Task: estimate the LAK on r2SCAN geometries result for an O atom (neighbours Ga at 1.85 Å (which has 4 O), Ga at 1.88 Å (5 O), In at 2.27 Å (4 O); 2.61 Å from the defect) at an O vacancy (charge +1; the missing O was bonded to 2 In, 1 Ga and 1 Zn; nearest metals In at 2.0 Å, Zn at 2.2 Å, Ga at 2.3 Å, In at 2.8 Å and Zn at 3.2 Å) in InGaZnO4 (amorphous) (remark: not checked against measurements; a learned potential made the glass; it may ionize in a larger cell; this form is never the stable one in HSE06).
Answer: contact hyperfine parameter for O-17 -78.8 MHz, ¹⁷O hyperfine principal value (smallest in magnitude) -72.8 MHz, ¹⁷O hyperfine tensor eigenvalue of second-largest magnitude -73.0 MHz and principal ¹⁷O HFCC (largest in magnitude) -90.6 MHz

Q: What does transition-state theory on rev-vdW-DF2//r2SCAN+rVV10 give for the etch step (*CH2)2(*O)SiF + HF(g) + HF(g) → (*CH2)(*O)SiF2 + *CH3 + HF(g) (HF breaking the Si-C back bond, with a second HF as the proton's relay; CH2 in place of two of the site's O neighbours) on OH-covered SiO2 (101) surface (α-cristobalite model) with 4.9 (Si-O)3Si-OH groups per nm² (1.63 nm² supercell) (remark: r2SCAN+rVV10 missed its lab check on barriers)?
A: The lg(k/s⁻¹) at 25 °C, reactant already adsorbed is -27.7, the lg(k/s⁻¹) at 250 °C, reactant already adsorbed is -10.6 and the lg(k/s⁻¹) at 600 °C, reactant already adsorbed is -1.5.

Q: What does r2SCAN on HSE06 geometries give for C on Si's site next to a vacancy of Si in 4H-SiC (space group P63mc) (4H polytype, charge -2, spin 1, on the hexagonal site of Si and the quasi-cubic site of Si, about C1 symmetry, nucleus: C with 4 C at 1.57 to 1.69 Å, part of the defect, 1.57 Å from the atom with the most spin)?
A: The local spin population from Voronoi analysis is -0.017 electrons.

Q: What does r2SCAN+rVV10//rev-vdW-DF2 give for the reaction Mo((CH3)3CN)2(C2H5)Cl* + H* → Mo((CH3)3CN)2Cl* + C2H6* on Mo(110) (remark: the same calculation in rev-vdW-DF2 missed its lab check; a bond is so stretched that an adsorbate may be little more than its pieces; the barrier may be far too high, as the path may not begin at the reactant's lowest pose)?
A: The energy barrier measured from the isolated adsorbed reactants is 1.16 eV.